Simulation summary

compound & symmetry & functional & mean electron mass [m_e] \\
\hline
Ba3NF3 & P21/m & PBEsol & 0.67 \\
Cs$_2$TlTaSe$_4$ & No. 121 & LDA & 0.87 \\